Simulation summary

Ta₅Au₃ in P4/mmm; PBEsol (remark: without LO-TO splitting); highest optical phonon frequency at Γ: 186 1/cm
In₅AlP₄Sb₂ in P3m1; PET-OMAD-S (machine-learned potential) (remark: without LO-TO splitting); highest optical phonon frequency at Γ: 422 1/cm
Sc₂LiCu₂ in I4/mmm; HSE06 (remark: without LO-TO splitting); highest optical phonon frequency at Γ: 356 1/cm
YIr₃Si₂ in P6/mmm; PET-OMat-S (machine-learned potential) (remark: without LO-TO splitting); highest optical phonon frequency at Γ: 451 1/cm
La3Fe2Ge2 in Immm; PET-OMat-S (machine-learned potential) (remark: without LO-TO splitting); highest optical phonon frequency at Γ: 279 1/cm
Nb₂IrGe₂ in P4/mbm; MACE-MPA-0 (machine-learned potential) (remark: without LO-TO splitting); highest optical phonon frequency at Γ: 243 1/cm
SnHg₂Zn₂Se₅ in R3m; PBEsol (remark: without LO-TO splitting); highest optical phonon frequency at Γ: 211 1/cm
CaMnAl6 in P4/mmm; MACE-MPA-0 (machine-learned potential) (remark: doubtful: it relaxed to a cell whose proportions differ from the given one's by over 8%; without LO-TO splitting); highest optical phonon frequency at Γ: 371 1/cm
CsAgCdSe₂ in I4̄m2; SevenNet-0 (machine-learned potential) (remark: without LO-TO splitting); highest optical phonon frequency at Γ: 139 1/cm
TlInSe2 in I4/mcm, on the lattice of TlInTe2; PBEsol (remark: without LO-TO splitting); highest optical phonon frequency at Γ: 212 1/cm
Ba3GeO5 in P-43m; MACE-MPA-0 (machine-learned potential) (remark: without LO-TO splitting); highest optical phonon frequency at Γ: 688 1/cm
ytterbium dodecaboride in Fm3̄m, lattice fixed to that of PuB₁₂; PBEsol+D3(BJ)-ATM (remark: without LO-TO splitting); highest optical phonon frequency at Γ: 1084 1/cm